First-principles data

HSE06 gives SSeTi₄ [P6̄m2, hexagonal] (in the unit cell of Hf₄SeS) (remark: doubtful: the average over energy may be far from the value at the Fermi level itself, and can even change the other way) an average DOS within approximately ±0.2 eV of the Fermi level of 0.602 states/eV per atom.
PBEsol gives VP2 [C2/m] (-0.8% uniaxial strain along [001]) an average DOS within approximately ±0.2 eV of the Fermi level of 0.158 states/eV per atom, a total energy per atom referenced to zero strain of 0.856 meV atom⁻¹ and a uniaxial stress σ (positive in tension) of -2.680 GPa.
PBEsol predicts that Au₂PdZn₂ [R3̄m, rhombohedral] (biaxially strained by -1.5% in the (0001) plane) has an average DOS within approximately ±0.2 eV of the Fermi level of 0.209 states/eV per atom, a total energy per atom referenced to zero strain of 5.606 meV atom⁻¹ and an average of the two in-plane principal stresses (tension taken as positive) of -4.010 GPa.
PBEsol gives O₃RuSr [I4/mcm, tetragonal] (biaxially strained by -0.5% in the (110) plane) an average DOS within approximately ±0.2 eV of the Fermi level of 0.534 states/eV per atom, a degree of spin polarisation around E_F of -16.54 %, a largest on-site spin moment of 0.935 μB, a total energy per atom referenced to zero strain of 0.794 meV atom⁻¹ and an average of the two in-plane principal stresses (tension taken as positive) of -1.880 GPa. Measurements on unstrained O3RuSr (perovskite, Pnma) find an ordered moment of 1.4 μB (for Ru, neutron diffraction).
HSEsol predicts that Sn7C [P-43m] (+3% shear strain between [001] and [110]) has an average DOS within approximately ±0.2 eV of the Fermi level of 0.169 states/eV per atom, a total energy per atom referenced to zero strain of 2.649 meV atom⁻¹ and a shearing stress (τ) of 1.027 GPa.
LDA gives Al₂Cu₃ [I4/mmm, tetragonal] (in the unit cell of Pd₃Al₂) an average DOS within approximately ±0.2 eV of the Fermi level of 0.230 states/eV per atom.
r2SCAN gives In3GaN2As2 [Amm2] an average DOS within approximately ±0.2 eV of the Fermi level of 0.129 states/eV per atom.
r²SCAN+rVV10 predicts that Ag₅InSb [P4/mmm, tetragonal] has an average DOS within approximately ±0.2 eV of the Fermi level of 0.308 states/eV per atom.
PBEsol gives Ca3Hg2Ga [P4/mmm] (on the lattice of Ca3Ag2Ga) an average DOS within approximately ±0.2 eV of the Fermi level of 0.487 states/eV per atom.
PBEsol+SOC predicts that antiperovskite Mn4N [Pm-3m] (at 12 GPa) (remark: doubtful) has an average DOS within approximately ±0.2 eV of the Fermi level of 1.152 states/eV per atom, a largest on-site spin moment of 3.547 μB and a highest atom-resolved orbital moment m_L in absolute value of 0.037 μB. Experiment gives Mn4N (Pm-3m) at ambient pressure an ordered moment of 3.7 μB (for Mn, 300 K, corner Mn site, neutron diffraction).
SCAN predicts that AlInSn₂ [P4/mmm, tetragonal] has an average DOS within approximately ±0.2 eV of the Fermi level of 0.420 states/eV per atom.
r2SCAN gives CGd₃Sc [Pm3̄m, cubic] (in the unit cell of Gd₃ScO) an average DOS within approximately ±0.2 eV of the Fermi level of 0.991 states/eV per atom, a degree of spin polarisation around E_F of 35.00 % and a largest on-site spin moment of 7.169 μB.
r2SCAN gives AgEu₂Mg [Amm2, orthorhombic] (remark: doubtful: it relaxed to a cell whose proportions differ from the given one's by over 8%) an average DOS within approximately ±0.2 eV of the Fermi level of 1.000 states/eV per atom, a Fermi-surface average of v_F of 2.690 10⁵ m/s, a degree of spin polarisation around E_F of 49.50 %, a shear modulus (VRH average) of 7.59 GPa, a Young's modulus (Voigt–Reuss–Hill average) of 20.59 GPa and a largest on-site spin moment of 7.150 μB.
r2SCAN predicts that B₄V₃Zr [Pmm2, orthorhombic] (in the unit cell of ZrTa₃B₄) has an average DOS within approximately ±0.2 eV of the Fermi level of 0.416 states/eV per atom.
MS-PBEl predicts that F₆FePb [R3̄, rhombohedral] (in the unit cell of FeSnF₆) has an average DOS within approximately ±0.2 eV of the Fermi level of 0.138 states/eV per atom, a degree of spin polarisation around E_F of -53.44 % and a largest on-site spin moment of 4.097 μB.
PBEsol gives AgTaTiW [P4mm, tetragonal] an average DOS within approximately ±0.2 eV of the Fermi level of 0.962 states/eV per atom, a Fermi-surface average of v_F of 3.339 10⁵ m/s, a shear modulus (VRH average) of 51.40 GPa, a Young's modulus (Voigt–Reuss–Hill average) of 140.6 GPa, an elastic stiffness constant C11 of 262.9 GPa and an elastic stiffness constant C12 of 169.1 GPa.